Computed values

Q: What does r2SCAN give for dilute O_N in theta-tantalum mononitride?
A: The enthalpy of dissolution per solute atom at saturation is 1.31 eV, the relaxation volume ΔV_rel is 0.4 Å³ per solute atom and the strongest impurity–vacancy binding energy (vacancy on a neighbouring site) is 1.08 eV.

Q: What does r2SCAN give for an isolated As solute atom in tetragonal CuZrGe2 [P4/nmm] (remark: it replaces Ge)?
A: The enthalpy of dissolution per solute atom at saturation is -0.08 eV and the relaxation volume ΔV_rel is -0.1 Å³ per solute atom.

Task: estimate the r2SCAN result for an isolated P solute atom in alpha-moly disilicide [I4/mmm] (remark: it replaces Si).
Answer: enthalpy of dissolution per solute atom at saturation 0.46 eV and relaxation volume ΔV_rel -0.6 Å³ per solute atom

Q: What does r2SCAN give for a dilute Ir solute in RuO2 [P42/mnm] (remark: it replaces Ru)?
A: The enthalpy of dissolution per solute atom at saturation is 0.02 eV, the relaxation volume ΔV_rel is 0.4 Å³ per solute atom and the impurity moment μ_imp is 0.3 Bohr magnetons.

Q: What does r2SCAN give for a dilute Ca solute in orthorhombic NiGe [Pnma] (remark: it replaces Ge)?
A: The enthalpy of dissolution per solute atom at saturation is 2.14 eV and the relaxation volume ΔV_rel is 9.7 Å³ per solute atom.

Q: What does r2SCAN give for an isolated P solute atom in tetragonal Cr5Si3 [I4/mcm] (remark: it replaces Si)?
A: The enthalpy of dissolution per solute atom at saturation is 0.25 eV and the relaxation volume ΔV_rel is -1.5 Å³ per solute atom.

Q: What does r2SCAN give for an isolated Al solute atom in tetragonal CuTiBaAs2 [I-4m2] (remark: it replaces Ti)?
A: The enthalpy of dissolution per solute atom at saturation is 0.16 eV and the relaxation volume ΔV_rel is -0.5 Å³ per solute atom.

Task: estimate the r2SCAN result for an isolated In solute atom in delta-hafnium mononitride (remark: it replaces Hf).
Answer: enthalpy of dissolution per solute atom at saturation 3.86 eV and relaxation volume ΔV_rel 2.6 Å³ per solute atom